According to r²SCAN on HSE06 geometries, the N_O–N_O pair in HfO2 in Pca2_1 (charge +3, spin 1/2, on the O site with 3 Hf at a mean 2.10 Å and the O site with 4 Hf at a mean 2.18 Å, about C1 symmetry, nucleus: Hf with 5 O at 1.96 to 2.16 Å and 2 N at 2.24 to 2.40 Å, 2.4 Å from the atom with the most spin) (remark: the electron may be partly the host's own; the isotropic part lacks core polarization) has a Hf-177 isotropic HFCC of -18.4 MHz and a ¹⁷⁷Hf dipolar HFC A_dip (A∥ = A_iso + 2A_dip) of 6.69 MHz.